Computed values

baddeleyite-type hafnium dioxide, Liᵢ–La_Hf center, lowest formation energy configuration for each q / r2SCAN (remark: the supercell may bias an open shell's anisotropy; not checked against measurements) / lowest principal value of the elastic dipole (positive if it expands the crystal) (charge +2, Fermi level at the valence band top): 12.4 eV / middle principal value of the elastic dipole (positive if it expands the crystal) (charge +2, Fermi level at the valence band top): 19.0 eV / highest principal value of the elastic dipole (positive if it expands the crystal) (charge +2, Fermi level at the valence band top): 30.6 eV
ordered Hf₀.₅Zr₀.₅O₂ (space group No. 7), Ti_Hf–N_O center, ordered alloy, lowest-energy configuration for each charge state / HSE06 (remark: not checked against measurements) / lowest principal value of the elastic dipole (positive if it expands the crystal) (charge -1, Fermi level at the valence band top): -4.2 eV / middle principal value of the elastic dipole (positive if it expands the crystal) (charge -1, Fermi level at the valence band top): -2.4 eV / highest principal value of the elastic dipole (positive if it expands the crystal) (charge -1, Fermi level at the valence band top): 1.7 eV
monoclinic ZrO2 (space group P21/c), Mg on Zr's site next to Sc on Zr's site, in its lowest form at each charge / r2SCAN (remark: not checked against measurements) / lowest principal value of the elastic dipole (positive if it expands the crystal) (charge -1, Fermi level at the valence band top): -7.8 eV / middle principal value of the elastic dipole (positive if it expands the crystal) (charge -1, Fermi level at the valence band top): -2.3 eV / highest principal value of the elastic dipole (positive if it expands the crystal) (charge -1, Fermi level at the valence band top): 5.5 eV
alpha-aluminium oxide, Pt_Al, lowest formation energy configuration for each q / DD-r2SCAN (remark: the supercell may bias an open shell's anisotropy; not checked against measurements) / lowest principal value of the elastic dipole (positive if it expands the crystal) (charge -1, Fermi level at the valence band top): 14.2 eV / middle principal value of the elastic dipole (positive if it expands the crystal) (charge -1, Fermi level at the valence band top): 25.5 eV / highest principal value of the elastic dipole (positive if it expands the crystal) (charge -1, Fermi level at the valence band top): 25.5 eV